KPd2Se3 (P-3m1) was studied in HSE06, where its calculated VBM–CBM gap equals 1.16 eV. Within HSE06, SrCaHf7O16 (R3) is found to have a calculated VBM–CBM gap of 6.12 eV. The (100) surface of La3AlC3 (Pnma) was studied in r2SCAN+D4, where its E_surf equals 0.64 J m-2. the La-Hg-Bi compound LaHg2Bi (P4/mmm, tetragonal) was studied in r2SCAN+rVV10, where its mean E_vac for a set of vacancies equals 1.03 eV. Zr6ON5 (P63/mcm, hexagonal) was studied in r2SCAN, where its average volume per atom equals 12.3 Å³ per atom. magnesium antimonate (P42/mnm, tetragonal) was studied in r2SCAN+rVV10, where its ρ_calc equals 6.03 g/cc, its energy relative to competing phases equals -138 meV/atom and its cohesive energy equals 4.75 eV atom⁻¹. In the lab, it shows a density of 5.7 g/cm³ (bystromite). Within r2SCAN+rVV10, TaMn3 (P3m1) is found to have a compression modulus of 114 GPa. Within PBEsol, the (10-10) surface of LaPd2Ga3 (P6/mmm) is found to have an E_surf of 1.19 J m-2. Within r2SCAN, the (110) surface of zinc-blende ZnS (F-43m) (remark: on (110), nearest to S and Zn) is found to have a DFT-r2SCAN energy of side-by-side CH4 dissociation products of 1.33 eV. The (100) face of MoSb2O6 (Fmm2, orthorhombic) was studied in HSE06, as a correction to r2SCAN+rVV10 (remark: a learned potential puts a cut that couldn't be used 0.05 J/m² lower), where its HSE06 ionisation potential (IP) equals 7.45 eV and its hybrid-functional (HSE06) electron affinity at the most stable facet equals 4.44 eV. The (100) surface of rock-salt PbTe (Fm-3m) was studied in r2SCAN, where its E_surf equals 0.23 J m-2. Within r2SCAN, yttrium hafnium zirconium oxide (Y16Hf15ZrO56) (R-3m, rhombohedral) is found to have a net spin moment of 0.00 μB/atom. nickel copper hydride (NiCu2H) (P4/nmm, tetragonal) was studied in r2SCAN, where its heat of formation equals -0.01 eV atom⁻¹. Within the study of adsorption in HSE06+D4 (starting from r2SCAN's structures), the (100) surface of Ta2BeB (P21/m) is found to have a H* adsorption energy ΔE_ads (hybrid DFT, HSE06+D4) of -1.43 eV. Zn2SiSe4 (I-42m) was studied in r2SCAN+rVV10, where its average volume per atom equals 23.5 Å³ per atom. Within r2SCAN, cadmium nickel aluminum oxide (CdNiAlO4) (C2/c, monoclinic) is found to have a modulus of rigidity of 58 GPa and an elastic modulus (E) of 157 GPa.